{"compound": "rhombohedral RuGaH6", "space_group": "R-3, no. 148", "method": "SevenNet-l3i5 (machine-learned potential)", "E_form [eV/atom]": 0.23}
{"compound": "monoclinic La2Sc4P2S", "space_group": "Cm, no. 8", "method": "BEEF-vdW", "remark": "doubtful: it includes the strain energy of another functional's geometry", "E_form [eV/atom]": -1.04}